DFT results

## Y2Ni2Ga (100) surface (Immm), 4.1 Å film
HSE12s results
remark: doubtful: it includes the strain energy of another functional's geometry
surface energy per unit area: 1.4 J m⁻²

## NbRhAl2 (P4/mmm), (110) surface, 6.2 Å film
r²SCAN+D3(BJ)-ATM results
surface energy per unit area: 2.3 J m⁻²

## IrPd8 (001) surface (I4/mmm), 5.8 Å film
SevenNet-0 (machine-learned potential) results
surface energy per unit area: 1.5 J m⁻²

## Co (110) surface (Fm-3m), 11.0 Å film
MACE-MPA-0 (machine-learned potential) results
surface energy per unit area: 2.6 J m⁻²
measured: Co (Fm-3m): mean surface energy 1.95 J/m² (solid at melting point)